With vdW-DF-C09, we obtain for Al2Na6As3P (#8) an E_mix (ref. Na3AlAs2 and Na3AlP2, both Ibam) of 0.778 meV atom⁻¹.